BEEF-vdW run on Ba4CuAuSb2 [P4/mmm], on the lattice of Ba4CuAuAs2 finished: electron band mass = 0.17 m_0
r2SCAN meta-GGA run on NaIBr2 [R-3m] finished: electron band mass = 0.44 m_0
GGA-PBEsol run on rhombohedral Sc4Ca3O9 [R3, #146] finished: electron band mass = 2.11 m_0
DFT-LDA run on rhombohedral SnPS3 [R-3, #148] (remark: doubtful) finished: electron band mass = 0.94 m_0
r2SCAN meta-GGA run on tetragonal AlInB2As4 [I-42m, #121] (remark: doubtful) finished: electron band mass = 0.22 m_0
r2SCAN+D3(BJ) run on monoclinic As6S2Te7 [C2/m, #12] (remark: doubtful: the gap is so narrow that the bands may be inverted) finished: electron band mass = 0.17 m_0
vdW-DF-cx run on rhombohedral SrAsH [R3m, #160], biaxial ε_∥ = +0.75%, (0001) plane finished: electron band mass = 0.34 m_0
WC run on tetragonal K2TeF2Cl4 [I4/mmm, #139] finished: electron band mass = 0.87 m_0
SCAN run on orthorhombic PbSnBeMgP4 [Aem2, #39] finished: electron band mass = 0.22 m_0
LAK run on tetragonal MgPb4S5 [I4, #79] finished: electron band mass = 0.33 m_0
r2SCAN meta-GGA run on chalcopyrite GaAgSe2, +0.75% shear deformation between [110] and [001] finished: electron band mass = 0.10 m_0
r2SCAN meta-GGA run on monoclinic CO2 [C2/c, #15], under an applied pressure of 6 GPa finished: electron band mass = 0.69 m_0
LMBJ run on rhombohedral TaRbCl6 [R-3m, #166] (remark: doubtful) finished: electron band mass = 4.38 m_0
GGA-PBEsol run on monoclinic Bi4Sc2Ba3 [C2/m, #12], biaxial ε_∥ = +0.75%, (100) plane (remark: doubtful: the gap is so narrow that the bands may be inverted) finished: electron band mass = 0.69 m_0
SCAN run on rhombohedral RhFeLa2O6 [R-3, #148] (remark: doubtful) finished: electron band mass = 0.88 m_0
MGGAC run on monoclinic AsS2 [C2/m, #12] finished: electron band mass = 0.58 m_0